PET-OMAD-S (machine-learned potential) gives Sn3Ge6SeS5Te3 (space group P31m) an atomic volume of 23 Å3/atom.

PBEsol predicts that the (100) surface of Ru2GeSi (space group P21) (9.5 Å film) has a surface energy of 2.1 J/m2.

PBE+D3(BJ) gives Ti$_{3}$MoW$_{2}$Se$_{12}$ (space group P$\bar{6}$2m, No. 189) a formation energy per atom of -0.8 eV atom⁻¹.

PBEsol predicts that FeB-type TiSi (0 1 0) (space group Pnma, No. 62) (t$_{film}$ = 10.9 Å) has an E$_{vac}$ − E$_{F}$ of 4.0 eV.

PBEsol predicts that the (11-20) surface of PtSeTe (space group P3m1) (3.9 Å film) has an ionisation energy of 4.4 eV.

SevenNet-l3i5 (machine-learned potential) gives a neutral C vacancy (next to 6 Ti) in ZrTi2C3 (space group P-3m1) (24-atom cell, from the pure elements) an energy of formation of 0.2 eV.

PBEsol predicts that Co$_{2}$ZrSi$_{2}$ (1 0 0) (space group I4/mmm, No. 139) (t$_{film}$ = 3.7 Å) has an electronic DOS in a window of about ±0.2 eV centered on the Fermi energy of 0.891 states/eV per atom.

PBE predicts that neutral vanadium on the P site (site 2 of 4) in TiVP$_{4}$O$_{14}$ (space group P1, No. 1) (calculated in a cell of 40 atoms) has a total magnetization of the cell of 2 Bohr magnetons and a max. atomic spin moment m$_{s}$ of 0.778 Bohr magnetons.